Calculations on P-3m1 MgBr2(0001) on R3m MoS2(0001), fit 2 with r²SCAN+rVV10 with HSE06 band edges yield a valence band step from MoS2 to MgBr2 of -2.20 eV and a conduction band step from MoS2 to MgBr2 of 1.85 eV.

With r²SCAN+rVV10 with HSE06 band edges, we obtain for Pm-3m BaSnO3(100) on Pm-3m CsPbBr3(100) a valence band step from CsPbBr3 to BaSnO3 of -2.96 eV and a conduction band step from CsPbBr3 to BaSnO3 of -1.40 eV.

Calculations on the orthorhombic Na3AgO2 (001)/cubic PbTiO3 (100) interface with r²SCAN+rVV10 with HSE06 band edges yield a valence band step from PbTiO3 to Na3AgO2 of -0.377 eV and a conduction band step from PbTiO3 to Na3AgO2 of -0.789 eV.

Calculations on Fm-3m PbF2(110) on I4/mmm PbF4(001) with r²SCAN+rVV10 with HSE06 band edges yield a valence band step from PbF4 to PbF2 of 2.96 eV and a conduction band step from PbF4 to PbF2 of 4.63 eV.

Calculations on the cubic MgTe2 (100)/monoclinic HfZrO4 (001) [ferroelectric hafnia (100)] interface with r²SCAN+rVV10 with HSE06 band edges yield a valence band step from HfZrO4 to MgTe2 of 3.50 eV and a conduction band step from HfZrO4 to MgTe2 of -0.482 eV.

With r²SCAN+rVV10 with HSE06 band edges, we obtain for the trigonal MgI2 (0001)/rhombohedral Bi2GeTe4 (0001) interface a valence band step from Bi2GeTe4 to MgI2 of -1.73 eV and a conduction band step from Bi2GeTe4 to MgI2 of 2.06 eV.

Calculations on the cubic BeS (110)/SiO2 (110) [I-42d] interface with r²SCAN+rVV10 with HSE06 band edges yield a valence band step from SiO2 to BeS of 2.46 eV and a conduction band step from SiO2 to BeS of -1.29 eV.

Calculations on Fd-3m ZnAl2O4(110) on P-43m Cu3NbSe4(110) with r²SCAN+rVV10 with HSE06 band edges yield a valence band step from Cu3NbSe4 to ZnAl2O4 of -2.85 eV and a conduction band step from Cu3NbSe4 to ZnAl2O4 of 1.04 eV.

With r²SCAN+rVV10 with HSE06 band edges, we obtain for the tetragonal CaHI (001)/cubic CdTe (100) interface a valence band step from CdTe to CaHI of -1.62 eV and a conduction band step from CdTe to CaHI of 1.01 eV.

Calculations on R3m InGaZnO4(11-20) on Fm-3m LiF(100) with r²SCAN+rVV10 with HSE06 band edges yield a valence band step from LiF to InGaZnO4 of 2.49 eV and a conduction band step from LiF to InGaZnO4 of -6.38 eV.

Calculations on the half-Heusler LiZnN (110)/cubic In2O3 (110) interface with r²SCAN+rVV10 with HSE06 band edges yield a valence band step from In2O3 to LiZnN of 1.86 eV and a conduction band step from In2O3 to LiZnN of 1.15 eV.

With r²SCAN+rVV10 with HSE06 band edges, we obtain for the cubic SrTe (100)/rhombohedral KNdTe2 (10-14) interface (remark: 4f levels left out) a valence band step from KNdTe2 to SrTe of -0.151 eV and a conduction band step from KNdTe2 to SrTe of 0.458 eV.

With r²SCAN+rVV10 with HSE06 band edges, we obtain for the orthorhombic Sr2Nb2O7 (010)/β-ZrMo2O8 (001) interface a valence band step from ZrMo2O8 to Sr2Nb2O7 of 0.572 eV and a conduction band step from ZrMo2O8 to Sr2Nb2O7 of 0.294 eV.

Calculations on the cubic SrCl2 (111)/aragonite-type LaBO3 (100) interface with r²SCAN+rVV10 with HSE06 band edges yield a valence band step from LaBO3 to SrCl2 of 1.04 eV and a conduction band step from LaBO3 to SrCl2 of 0.951 eV.

With r²SCAN+rVV10 with HSE06 band edges, we obtain for Pnma SrHfO3(001) on Pbam PbZrO3(100), fit 3 a valence band step from PbZrO3 to SrHfO3 of -1.44 eV and a conduction band step from PbZrO3 to SrHfO3 of 0.770 eV.

With r²SCAN+rVV10 with HSE06 band edges, we obtain for I41/amd HfSiO4(100) on P63/m Ba4Ta2O9(10-12) a valence band step from Ba4Ta2O9 to HfSiO4 of -0.920 eV and a conduction band step from Ba4Ta2O9 to HfSiO4 of 0.770 eV.

Calculations on the cubic GaAs (100)/1:2 ordered perovskite Ba3MgNb2O9 (01-11) interface, fit 3 with r²SCAN+rVV10 with HSE06 band edges yield a valence band step from Ba3MgNb2O9 to GaAs of 2.99 eV and a conduction band step from Ba3MgNb2O9 to GaAs of 0.0411 eV.

With r²SCAN+rVV10 with HSE06 band edges, we obtain for the cubic LiCl (100)/cubic Cu3NbSe4 (100) interface a valence band step from Cu3NbSe4 to LiCl of -3.22 eV and a conduction band step from Cu3NbSe4 to LiCl of 2.52 eV.

With r²SCAN+rVV10 with HSE06 band edges, we obtain for the cubic SrS (100)/rhombohedral SrNiF6 (11-20) interface a valence band step from SrNiF6 to SrS of 2.78 eV and a conduction band step from SrNiF6 to SrS of 2.37 eV.

Calculations on the cubic CdS (110)/monoclinic As2S3 (010) interface with r²SCAN+rVV10 with HSE06 band edges yield a valence band step from As2S3 to CdS of 0.161 eV and a conduction band step from As2S3 to CdS of -0.434 eV.

Calculations on the rhombohedral CrCl3 (0001)/monoclinic MnPS3 (001) interface with r²SCAN+rVV10 with HSE06 band edges yield a valence band step from MnPS3 to CrCl3 of -1.70 eV and a conduction band step from MnPS3 to CrCl3 of -0.774 eV.

With r²SCAN+rVV10 with HSE06 band edges, we obtain for R-3m CdCl2(0001) on P21/m TiS3(001), fit 2 a valence band step from TiS3 to CdCl2 of -2.90 eV and a conduction band step from TiS3 to CdCl2 of 0.878 eV.

With r²SCAN+rVV10 with HSE06 band edges, we obtain for the orthorhombic MgTi2O5 (001)/rhombohedral InF3 (01-12) interface a valence band step from InF3 to MgTi2O5 of 2.14 eV and a conduction band step from InF3 to MgTi2O5 of 0.148 eV.

With r²SCAN+rVV10 with HSE06 band edges, we obtain for the rock-salt LiF (100)/tetragonal SrS2 (001) interface, fit 2 a valence band step from SrS2 to LiF of -3.05 eV and a conduction band step from SrS2 to LiF of 6.42 eV.